Calculated properties

| Compound | Functional | Remark | per-path rate constant for adatom exchange with a surface atom at 25 °C [s⁻¹] | per-path rate constant for adatom exchange with a surface atom at 100 °C [s⁻¹] | per-path rate constant for adatom exchange with a surface atom at 250 °C [s⁻¹] | per-path rate constant for adatom exchange with a surface atom at 400 °C [s⁻¹] |
|---|---|---|---|---|---|---|
| single W adatom on Ni-substituted Cu(100) (Ni in 1/4 of the top layer) | transition-state theory on r2SCAN+rVV10 | not checked against measurements; a lower route may have been missed; probably depends on the cell's size; functionals disagree on its spin; the added element's arrangement is assumed; the prefactor is assumed, and may be tenfold off | 11000 | 580000 | 5.3e+07 | 6.4e+08 |